Simulation summary

## β-TeO2 (Pbca, No. 61), (106) surface plane, terminated by O (out of TeO) over TeO (out of TeO2), O, O (out of TeO2), Te (out of TeO) and TeO, from the bulk band edges
r²SCAN+rVV10 results
E_vac − E_VBM: 6.15 eV

## CaIn2As2 (R-3m, No. 166), (0001) surface plane, terminated by In over As, from the bulk band edges
HSE06 hybrid DFT results
E_vac − E_VBM: 4.16 eV

## ScMnAsO (P4/nmm, No. 129), (100) surface plane, terminated by ScMnAsO over ScMnAsO, from the bulk band edges
HSE06 hybrid DFT results
E_vac − E_VBM: 4.13 eV

## type-II clathrate Ge (Fd-3m), (110) surface, ending in 2 Ge over 3 Ge, from the bulk band edges
r2SCAN meta-GGA results
E_vac − E_VBM: 5.32 eV
experiment: Ge (phase not stated): ionisation energy 4.8 eV (photothreshold)

## MgH2Se2O8 (P2_1/c, No. 14), (001) surface plane, terminated by O over H, O (out of SeO), Se (out of SeO), O and O, from the bulk band edges
HSE06 hybrid DFT results
E_vac − E_VBM: 9.56 eV

## Ba2CaIn2P4 (C2/m), (100) surface, ending in P over In, from the bulk band edges
r²SCAN+rVV10 results
E_vac − E_VBM: 4.83 eV

## ScZrMoO6 (P42nm), (110) surface, ending in O over 2 O, from the bulk band edges
r²SCAN+U results
E_vac − E_VBM: 6.62 eV

## AgPdRhO4 (Imma), (001) surface, ending in Ag over 2 O, from the bulk band edges
HSE06 hybrid DFT results
E_vac − E_VBM: 5.93 eV

## Sn3WO6 (C2/c, No. 15), (100) surface plane, terminated by 0.5 Sn (out of Sn2O) over a half layer of O, a half layer of O, O, Sn1.5O (out of Sn2O) and SnW, from the bulk band edges
HSE06 hybrid DFT results
E_vac − E_VBM: 5.77 eV

## MnPdO4 (C2/m), (100) surface, ending in 2 O over MnPd, from the bulk band edges
r²SCAN+U+rVV10 results
E_vac − E_VBM: 8.02 eV

## C3H4KN7O (P2_1, No. 4), (001) surface plane, terminated by H over HNO, from the bulk band edges
r²SCAN+rVV10 results
E_vac − E_VBM: 6.65 eV

## C8H4ClN2OTl (P2_1/c, No. 14), (001) surface plane, terminated by a half layer of H over Cl, from the bulk band edges
HSE06 hybrid DFT results
E_vac − E_VBM: 6.34 eV

## β-Zn2P2O7 (C2/m, No. 12), (11-1) surface plane, terminated by a half layer of O over a half layer of O and P, from the bulk band edges
r2SCAN meta-GGA results
E_vac − E_VBM: 9.16 eV

## Cu2Al2Te3S (C2, No. 5), (11-1) surface plane, terminated by CuAlTeS over Cu, from the bulk band edges
r²SCAN+rVV10 results
E_vac − E_VBM: 5.14 eV

## Be2GeSiAs4 (I-4, No. 82), (110) surface plane, terminated by As over BeSi, from the bulk band edges
r2SCAN meta-GGA results
E_vac − E_VBM: 5.30 eV

## CuAlTeS (Cc, No. 9), (110) surface plane, terminated by Te over Al, from the bulk band edges
HSE06 hybrid DFT results
E_vac − E_VBM: 5.89 eV